{"formula": "TiSnO4", "sg": "I4_1md", "xc": "r2SCAN meta-GGA", "average on-site force constant of Ti [N/m]": 275, "average on-site force constant of Sn [N/m]": 415, "average on-site force constant of O [N/m]": 219}
{"formula": "Ba10TiRu4O20", "sg": "Fmm2", "xc": "r2SCAN meta-GGA", "average on-site force constant of Ba [N/m]": 109, "average on-site force constant of Ti [N/m]": 282, "average on-site force constant of Ru [N/m]": 391, "average on-site force constant of O [N/m]": 124}
{"formula": "zirconium(III) chloride (ZrCl3)", "sg": "C2/m", "xc": "r2SCAN+rVV10", "average on-site force constant of Zr [N/m]": 232, "average on-site force constant of Cl [N/m]": 91}
{"formula": "BaCu2As2", "sg": "I4/mmm", "xc": "r2SCAN meta-GGA", "average on-site force constant of Ba [N/m]": 64, "average on-site force constant of Cu [N/m]": 65, "average on-site force constant of As [N/m]": 100}
{"formula": "Ba7Fe(BO3)6", "sg": "R-3", "xc": "r2SCAN+U", "average on-site force constant of Ba [N/m]": 88, "average on-site force constant of Fe [N/m]": 181, "average on-site force constant of B [N/m]": 553, "average on-site force constant of O [N/m]": 260}
{"formula": "skippenite (Bi2TeSe2)", "sg": "R-3m", "xc": "r2SCAN+rVV10", "average on-site force constant of Bi [N/m]": 78, "average on-site force constant of Te [N/m]": 70, "average on-site force constant of Se [N/m]": 70}
{"formula": "Tm2Ni2Al", "sg": "Immm", "xc": "r2SCAN meta-GGA", "average on-site force constant of Tm [N/m]": 98, "average on-site force constant of Ni [N/m]": 79, "average on-site force constant of Al [N/m]": 117}
{"formula": "Sr2Cu2S3", "sg": "C2/m", "xc": "r2SCAN meta-GGA", "average on-site force constant of Sr [N/m]": 86, "average on-site force constant of Cu [N/m]": 63, "average on-site force constant of S [N/m]": 108}
{"formula": "Co3TeO8", "sg": "R-3m", "xc": "r2SCAN+U+rVV10", "average on-site force constant of Co [N/m]": 498, "average on-site force constant of Te [N/m]": 649, "average on-site force constant of O [N/m]": 256}
{"formula": "HgZnTe2", "sg": "I-42d", "xc": "r2SCAN+rVV10", "average on-site force constant of Hg [N/m]": 65, "average on-site force constant of Zn [N/m]": 84, "average on-site force constant of Te [N/m]": 115}
{"formula": "ordered MgTe0.5Se0.5", "sg": "I-42d", "xc": "r2SCAN+rVV10", "average on-site force constant of Mg [N/m]": 89, "average on-site force constant of Te [N/m]": 99, "average on-site force constant of Se [N/m]": 107}
{"formula": "α-zinc dichloride", "xc": "r2SCAN+rVV10", "average on-site force constant of Zn [N/m]": 127, "average on-site force constant of Cl [N/m]": 92}